Simulation summary

[LDA (VWN)] monoclinic BiSbTe3 (P2/m, No. 10) (remark: doubtful: it includes the strain energy of another functional's geometry): ΔH_mix relative to Bi2Te3 (R-3m) and Sb2Te3 (R-3m) = 1.687 meV/atom